{"formula": "gas-phase reaction HfCpCl3 + SiH3OH → Hf(OSiH3)CpCl2 + HCl", "case": "second reactant: a molecular model of a lone silanol, in its smallest model; surface modeled: silica", "xc": "CCSD(T)//ωB97X-D3(BJ)", "remark": "not checked against measurements", "enthalpy of reaction at 298 K [kJ mol⁻¹]": -5.4}
{"formula": "clean Si(100)-p(2×2) surface with asymmetric dimers", "case": "surface Si atom (bonded to H and 3 Si; 0.5 Å below the adsorbate-free surface's top heavy atom) beside intact adsorbed SiH3(NiPr2), θ = 0.85 nm⁻²", "xc": "PBEsol ΔSCF on r2SCAN+rVV10 geometries", "remark": "its lab check passed, but had no case like this; at best metastable, as a reacted form is lower", "silicon 2p3/2 ionisation energy referred to the adsorbate-free surface's vacuum level after calibration against a single measured line [eV]": 104.85, "Si 2p3/2 relative binding energy (substrate line set to zero) [eV]": 0.51}